Computed values

Task: estimate the GFN1-xTB (tight binding) result for Si5C4Sn (R3m) (remark: without LO-TO splitting).
Answer: highest zone-center phonon frequency 804 cm-1